thermal ALD of Cu on Cu(111) from Cu(hfac)(cod), then H2, doses: 10 Pa for 2 s then 100 Pa for 10 s, with 5 s purges, cod: 1,5-cyclooctadiene, hfac: hexafluoroacetylacetonate / a mean-field microkinetic model on r2SCAN+rVV10//rev-vdW-DF2 (worse than guessing on published processes) (remark: this model missed its lab check; the precursor already loosens a ligand as it lands; the model has no sink for the precursor's carbon, so any that stays limits growth; unlimited, CVD-like growth from an endless supply of gas) / net Cu growth per cycle (100 °C) 3.5 atoms/nm²